At the DFT-r2SCAN level, tetragonal BeHg2PbS4 (space group P-42m) (remark: doubtful: the cell and its end members may not have kept one structure) shows a mixing energy relative to BeHg3S4 and BePb3S4 in the P-43m structure of 16.53 meV atom⁻¹.